Calculated properties

Ca incorporated on the Na sublattice in NaMgH$_{3}$ in R-3 was studied in HSE06, where its E$_{A}$ − E$_{VBM}$ of the defect (HSE06) equals 4.91 eV.
Li incorporated on the Mg sublattice in Mg$_{8}$Os$_{3}$SiH$_{18}$ in Pm-3m was studied in the study of a defect in HSE06 (on r2SCAN's structures), where its E$_{A}$ − E$_{VBM}$ of the defect (HSE06) equals 0.81 eV and its HSE06 trap depth of the deepest defect level, relative to the nearest band edge equals 0.81 eV.